First-principles data

PBEsol predicts that Ta5W3 (Im-3m) has a formation energy per atom of -0.06 eV atom⁻¹.

r2SCAN gives tetragonal Ba₂PdAu₃Zn₄ (No. 115) an a-axis lattice constant of 4.659 Å and a lattice parameter c of 10.23 Å.

PBEsol gives monoclinic Co₂Pd₂Ni₅ (No. 12) a bulk modulus B of 221 GPa.

vdW-DF-cx gives the (0 1 0) facet of orthorhombic MoRuAl₄ (No. 65) (16.9-Å-thick slab) a computed band gap Eg of 0.00 eV.

PET-OMAD-S (machine-learned potential) gives tetragonal Au₂Sn (No. 139) a volume per atom of 19.3 Å³/atom.

HSE12s predicts that the (1 0 0) facet of tetragonal ScRhPtIn (No. 119) (12.8-Å-thick slab) has an electronic density of states near the Fermi level (within about 0.2 eV) of 0.359 states/eV per atom.

PBEsol gives orthorhombic MgZn₃Se₂S₂ (No. 35) a volume per atom of 21.6 Å³/atom.

r2SCAN predicts that Nb substituting for Si in beta-Sr2SiO4 (P21/c) (1 in 4) has a computed maximum gap around the Fermi energy of 2.953 eV and a computed energy of the lowest unoccupied state relative to the highest occupied state of 1.252 eV.